Simulation summary

Within rev-vdW-DF2, CoI3 (#12) (uniaxial strain ∥ [010]: -0.8%) is found to have a direction-averaged hole mass mh (harmonic mean) of 1.384 m_e, a strain-induced change in total energy of 0.367 meV atom⁻¹ and an applied uniaxial stress (σ > 0 for tension) of -0.462 GPa.
Within MS2, Lu2YAlO6 (R-3) (on the lattice of La2YAlO6) is found to have a direction-averaged hole mass mh (harmonic mean) of 1.517 m_e.
Within DFT-LDA, AuCl3 (gold trichloride) (#14) ((001) plane strained biaxially by +2%) (remark: doubtful) is found to have a direction-averaged hole mass mh (harmonic mean) of 2.125 m_e.
Sb4N6O (#58) was studied in r²SCAN, where its direction-averaged hole mass mh (harmonic mean) equals 4.431 m_e.
Within SCC-DFTB+LJ (tight binding), C4H10 (#14) ((001) plane strained biaxially by -1.2%) (remark: doubtful) is found to have a direction-averaged hole mass mh (harmonic mean) of 4.474 m_e.
C12H10Br2CdN2O4 (#2) was studied in r2SCAN+D3(BJ) (remark: doubtful), where its direction-averaged hole mass mh (harmonic mean) equals 1.233 m_e.
Within r²SCAN, Li2SnF6 (lithium hexafluorostannate) (#146) (in the Li2PbF6 lattice) (remark: doubtful) is found to have a direction-averaged hole mass mh (harmonic mean) of 7.294 m_e.
Within r²SCAN, Be3CdHg3S7 (#160) (+1% strain along [0001], no Poisson relaxation) is found to have a direction-averaged hole mass mh (harmonic mean) of 0.348 m_e, a strain-induced change in total energy of 0.991 meV atom⁻¹ and an applied uniaxial stress (σ > 0 for tension) of 1.642 GPa.